DFT results

compound  symmetry  method  remark  energy of mixing ΔE$_{mix}$ (reference states: Cr$_{4}$Sn and Cr$_{4}$Ga, both in space group I4/m) [meV per atom]
Cr$_{12}$GaSn$_{2}$  I4/m  OFR2  doubtful: it includes the strain energy of another functional's geometry  2.067